Computed values

Q: What does HSE06@PBE give for Sn$_3$Se$_2$O$_4$ (C2)?
A: The calculated band gap is 1.65 eV.

Q: What does LDA give for a 2D sheet of PtSSe?
A: The lattice constant a is 3.585 Å, the lattice constant b is 6.216 Å, the mean distance to the nearest neighbour is 2.400 Å and the height between the outermost atoms is 2.605 Å.

Task: estimate the PET-OMAD-S (machine-learned potential) result for AgPd$_2$Sn (F$\bar{4}$3m) (remark: without LO-TO splitting).
Answer: top optical phonon 178 cm⁻¹

Task: estimate the PBE result for V$_2$MnB$_2$ (Pnnm).
Answer: volume 9.4 Å³ per atom

Task: estimate the r2SCAN result for ordered Mg$_{0.5}$Hg$_{0.5}$Se$_{0.5}$Te$_{0.5}$ (Pmm2).
Answer: hole mass (harmonic mean over directions) 0.225 m_e

Q: What does PBE give for Sr$_2$TiSnO$_6$ (P4/mmm)?
A: The energy of formation is -2.58 eV per atom.

Q: What does PBEsol give for ordered Sn$_{0.25}$Si$_{0.75}$C (Amm2) (-1.6% uniaxial strain along [100])?
A: The lowest optical phonon at the zone centre (negative if imaginary) is 149.8 cm⁻¹.

Task: estimate the HSEsol result for a sheet of SnSSe.
Answer: calculated band gap 0.75 eV

Task: estimate the PBEsol result for ordered Mg$_{0.5}$Zn$_{0.5}$S$_{0.25}$Se$_{0.75}$ (P3m1) (+1% biaxial strain in the (0001) plane, other dimensions held).
Answer: static permittivity 8.8

Task: estimate the LDA result for Eu2InAl3 (R-3m).
Answer: largest spin moment on one atom 6.699 μB

Q: What does SCAN give for Hf$_3$MoN$_4$ (Cmmm)?
A: The density of states within about 0.2 eV of the Fermi level is 0.234 states/eV per atom.

Q: What does LDA give for Ge$_2$SiCN$_4$O$_2$ (P1)?
A: The calculated smallest direct gap is 3.862 eV.